Computed values

* manganese zinc sulfide Mn2ZnS3 [Immm], +3% strain applied along the [001] axis: MACE-MPA-0 (machine-learned potential) (remark: not the ground state) strain energy Es 3.795 meV per atom, σ (uniaxial, tension positive) 2.274 GPa
* cuprite copper(I) oxide, +4.5% [001]/[110] shear strain: DFT-PBE strain energy Es 0.642 meV per atom, shear stress 0.341 GPa
* intermetallic CoFe [Cmm2], biaxially strained by +3% in the (010) plane: DFT-PBEsol (remark: doubtful) strain energy Es 22.32 meV per atom
* ordered Sn0.0625Ge0.0625Si0.875 [P-42m], -4.5% strain applied along the [100] axis: DFT-PBEsol strain energy Es 13.84 meV per atom, σ (uniaxial, tension positive) -4.375 GPa
* intermetallic FeCo2 [C2/m], biaxially strained by +1.5% in the (001) plane: MEAM (force field) strain energy Es 7.802 meV per atom, mean in-plane stress σ∥ (positive = tensile) 2.029 GPa
* ordered W0.5Mo0.5SSe [P-6m2], biaxially strained by +2% in the (0001) plane: PBE+D3(BJ) strain energy Es 11.31 meV per atom, mean in-plane stress σ∥ (positive = tensile) 4.840 GPa
* Nb2CN [R-3m], -1.5% biaxial strain in the (10-10) plane: PET-OMat-S (machine-learned potential) strain energy Es 8.542 meV per atom, mean in-plane stress σ∥ (positive = tensile) -8.137 GPa
* ordered W0.5Mo0.5S2, 2D sheet, in-plane εxx = εyy = +0.75%: CHGNet 0.3.0+D3(BJ) (machine-learned potential) strain energy Es 1.516 meV per atom, average in-plane stress σ2D (+ tensile, − compressive) 1.080 N/m
* K2NiAs2 [Cmcm], +2.4% biaxial strain in the (100) plane, other dimensions held: DFT (LDA) strain energy Es 5.872 meV per atom, mean in-plane stress σ∥ (positive = tensile) 1.591 GPa
* alpha-GaPO4 [P3121], +3% shear strain between [1-100] and [0001]: DFT-PBE strain energy Es 1.430 meV per atom, shear stress 1.122 GPa
* scandium cadmium indium oxide ScCdInO4 [R3m], biaxially strained by -2% in the (11-20) plane: DFT-PBE strain energy Es 5.225 meV per atom, mean in-plane stress σ∥ (positive = tensile) -2.923 GPa
* intermetallic PtNi4Zn5 [C2/m], +1.5% strain applied along the [100] axis: PET-OMat-S (machine-learned potential) strain energy Es 0.965 meV per atom, σ (uniaxial, tension positive) 1.670 GPa
* 3R-MoSe2 [R3m], -1% biaxial strain in the (0001) plane: PBE+D3(BJ) strain energy Es 2.878 meV per atom, mean in-plane stress σ∥ (positive = tensile) -2.255 GPa
* Pd [Fm-3m], -3% biaxial strain in the (001) plane: MACE-MPA-0 (machine-learned potential) strain energy Es 12.38 meV per atom, mean in-plane stress σ∥ (positive = tensile) -4.689 GPa
* lead(II) chloride, 2D sheet, uniaxial strain εxx = -0.5%, x ∥ shortest lattice vector: DFT-PBEsol strain energy Es 0.129 meV per atom, σ2D (uniaxial, tensile positive) -0.131 N/m
* ordered MoSeTe0.25S0.75 [Cm], +2% strain applied along the [100] axis: PET-OMAD-S+D3(BJ) (machine-learned potential) strain energy Es 1.696 meV per atom, σ (uniaxial, tension positive) 1.399 GPa
* indium monotelluride [P63/mmc], +1.6% strain applied along the [11-20] axis: CHGNet 0.3.0+D3(BJ) (machine-learned potential) strain energy Es 0.013 meV per atom, σ (uniaxial, tension positive) 0.002 GPa
* intermetallic NaMg14Nb [P-6m2], biaxially strained by +3% in the (11-20) plane: PET-OMAD-S (machine-learned potential) strain energy Es 8.888 meV per atom, mean in-plane stress σ∥ (positive = tensile) 2.082 GPa
* TiTaNbCo9 [Amm2], -1% uniaxial strain along [100]: SevenNet-0 (machine-learned potential) strain energy Es 0.317 meV per atom, σ (uniaxial, tension positive) -0.827 GPa
* GaSbP6 [R3m], (0001) biaxial strain, ε∥ = +2%, ε⊥ = 0: PET-OMAD-S (machine-learned potential) strain energy Es 7.681 meV per atom, mean in-plane stress σ∥ (positive = tensile) 3.109 GPa
* BeGeP2 [I-42d], +3% uniaxial strain along [001]: RPBE strain energy Es 6.206 meV per atom, σ (uniaxial, tension positive) 3.770 GPa
* ordered Zn0.5Hg0.5Se0.5Te0.5 [Pmm2], biaxially strained by +1% in the (100) plane: DFT-PBE strain energy Es 1.393 meV per atom, mean in-plane stress σ∥ (positive = tensile) 0.773 GPa
* niobium molybdenum sulfide NbMoS4, 2D sheet, uniaxial ΔL/L0 = +2% along the in-plane direction orthogonal to a shortest lattice vector: PET-OMAD-S (machine-learned potential) strain energy Es 3.047 meV per atom, σ2D (uniaxial, tensile positive) 1.609 N/m
* yttrium scandium aluminum nitride YScAlN3 [P3m1], -0.8% strain applied along the [1-100] axis: PET-OMat-S+D3(BJ) (machine-learned potential) strain energy Es 0.659 meV per atom, σ (uniaxial, tension positive) -2.352 GPa